Simulation summary

Within DFT-PBE, CaMg2As2 (space group P-3m1) is found to have a C33 of 85.76 GPa, a C44 of 38.26 GPa, a polycrystalline Poisson's ratio ν (Hill average) of 0.211, a vL (polycrystal) of 5.418 km s⁻¹, a shear sound speed (polycrystalline) of 3.278 km s⁻¹ and a θD from elastic constants of 375.4 K. Within DFT-PBE, Sc3InO6 (space group R-3) is found to have a C33 of 235.2 GPa and a C44 of 72.90 GPa. beta-InSe (space group P63/mmc) was studied in rev-vdW-DF2, where its C33 equals 36.11 GPa, its C44 equals 7.82 GPa and its polycrystalline Poisson's ratio ν (Hill average) equals 0.278. Within GFN1-xTB (tight binding), HfSi3C4 (space group P3m1) is found to have a C33 of 319.7 GPa, a C44 of 6.80 GPa and a polycrystalline Poisson's ratio ν (Hill average) of 0.381. Within WC, 4H-SiC (initial structure: P63mc) is found to have a C33 of 544.5 GPa and a C44 of 160.1 GPa. Experimentally, it has a C33 of 553 GPa (4H, 300 K) and a C44 of 163 GPa (4H, 300 K). ZnMgO2 (space group P-6m2) was studied in DFT-PBEsol, where its C33 equals 224.4 GPa, its C44 equals 84.12 GPa, its polycrystalline Poisson's ratio ν (Hill average) equals 0.339, its vL (polycrystal) equals 6.875 km s⁻¹, its shear sound speed (polycrystalline) equals 3.391 km s⁻¹ and its θD from elastic constants equals 506.7 K. Within DFT-PBEsol, Co2AgTa (space group P4/mmm) is found to have a C33 of 316.8 GPa, a C44 of 150.3 GPa, a directionally averaged bare plasma frequency of 2.675 eV, a bare in-plane plasma frequency ωp,ab of 2.857 eV, an ωp ∥ c of 2.268 eV and a direction-averaged resistivity scaling figure of merit (ρ0λ) of 38.85 10⁻¹⁶ Ω m². Within DFT-PBEsol, Al2GaAs3 (space group P3m1) (cell parameters taken from GaAl2P3) is found to have a C33 of 188.5 GPa, a C44 of 34.57 GPa, a polycrystalline Poisson's ratio ν (Hill average) of 0.344, a vL (polycrystal) of 5.961 km s⁻¹, a shear sound speed (polycrystalline) of 2.910 km s⁻¹ and a θD from elastic constants of 356.4 K.